- hydrogen-covered silicon (110) surface, reaction SnCl4(g) + H* → SnCl3* + HCl(g) (exchange with a surface group; the two bonds swap partners) at a surface Si atom, 1.25 nm² cell: r2SCAN+rVV10 zero-point correction to the activation barrier (from the adsorbed state) -0.11 eV, zero-point correction to the transition-state energy (relative to the separated reactants) -0.10 eV, zero-point correction to the adsorption energy before reaction 0.01 eV, zero-point correction to the reaction energy (from the separated reactants to the separated products) -0.04 eV
- α-quartz SiO2(0001) with 9.7 geminal silanols per nm², etch step (*O)2Si(OH)2 + H2O(g) + NH3(g) → (*O)Si(OH)3 + *OH + NH3(g) (H2O breaking the Si-O back bond, with NH3 as the proton's relay), 1.44 nm² cell: r2SCAN+rVV10 zero-point correction to the activation barrier (from the adsorbed state) -0.03 eV, zero-point correction to the transition-state energy (relative to the separated reactants) 0.18 eV, zero-point correction to the co-adsorption energy of both molecules before reaction 0.21 eV, zero-point correction to the reaction energy (from the separated reactants to the separated products) 0.11 eV